Computed values

[HSE06 with spin–orbit coupling] In2F3 in #12, conduction-band electrons: highest power factor normalised by the relaxation time at 300 K = 3.4 ×10¹⁰ W/(m K² s), highest power factor normalised by the relaxation time at 600 K = 9.9 ×10¹⁰ W/(m K² s), highest power factor normalised by the relaxation time at 900 K = 19 ×10¹⁰ W/(m K² s)
[r²SCAN] Sc(TeO3)F in #52: formation enthalpy = -2.60 eV/atom
[r²SCAN] BiGeF7 in P21: average Bi vibrational frequency ω_av = 108 cm-1, average Ge vibrational frequency ω_av = 316 cm-1, average F vibrational frequency ω_av = 303 cm-1
[r2SCAN with spin–orbit coupling] cubic cesium trichlorostannate, conduction-band electrons (remark: The undoped crystal's own electrons and holes change the coefficient by 10 μV/K or more up to 10¹⁸ per cm³ at 900 K, and the second set's often at heavier doping and lower temperature too. Those values hang on the gap, and on giving electrons and holes the same relaxation time. r2SCAN usually makes a gap too narrow. HSE06 gives these bands a gap of 0.81 eV): S (300 K, doping 1e+18 cm⁻³) = -256 μV K⁻¹, S (300 K, doping 1e+19 cm⁻³) = -113 μV K⁻¹, S (300 K, doping 1e+20 cm⁻³) = -54 μV K⁻¹